At the r2SCAN meta-GGA level, Co_Ru at the Σ5(310)[001] STGB in RuAl (CsCl structure) (GB solute coverage = 1.18 atoms nm⁻²) (remark: not checked against measurements; the functionals disagree on the sign) shows an E_seg at the most stable site vs. the same site type in bulk RuAl (negative if bound) of -0.14 eV.